compound & system & theory & remark & ¹¹⁵In NMR quadrupolar coupling parameter C_Q [MHz] \\
\hline
amorphous InGaZnO$_{4}$ with a low mass density of 4.75 g cm⁻³ & In atom (bonded to 5 O; 3.63 Å from the defect) at an O vacancy holding one H (charge -1; as H on metal; the missing O was bonded to 3 In; nearest metals In at 2.0 Å, In at 2.6 Å, In at 2.9 Å, Zn at 3.1 Å and In at 3.6 Å) & HSE06 on r2SCAN geometries & such values missed their lab check, which had only other elements; a learned potential made the glass; metals trap two of the electrons, and in HSE06 such forms are almost never as stable as charge +1 & 361 \\